Calculated properties

Formula & Theory & Static permittivity, as AMSET was given it & Polar phonon's effective energy [meV] \\
\hline
pyrite-type CdS2 & phonons at Γ and the response to a field (r²SCAN) & 13.0 & 25 \\
chalcopyrite As2BeSi & phonons at Γ and the response to a field (r²SCAN+rVV10) & 10.6 & 52 \\